crystal, symmetry, experiment, theory, result
rock-salt SiC, Fm-3m, "SiC (phase not stated): Young's modulus 470 GPa (293 K); SiC (α, P63mc): shear modulus 177 GPa (ceramic, sintered)", PBE, D(E) averaged from about 0.2 eV below to about 0.2 eV above E_F 0.158 states/eV per atom; mean Fermi speed 5.076 10⁵ m/s; VRH shear modulus G 195.4 GPa; Young's modulus (Voigt–Reuss–Hill average) 462.5 GPa; total-energy difference E − E_P63mc 741.1 meV/atom
barium calcium zirconium oxide (BaCaZr2O6), I-42m, -, HSE06@PBE, calculated band-gap energy 5.58 eV